DFT results

According to LDA, WSSe bilayer sliding from AbA BcB to AbA CaC stacking, lower layer Se-W-S and upper layer S-W-Se from the bottom (ε_xx = ε_yy = +2%, atomic planes listed from the bottom, A/B/C for anions and a/b/c for cations) (remark: not checked against measurements) has an energy of a shear domain wall (Frenkel-Kontorova model) of 1.061 eV/nm, an energy of a tensile domain wall (Frenkel-Kontorova model) of 1.673 eV/nm and a width of a tensile domain wall (Frenkel-Kontorova model) of 5.57 nm.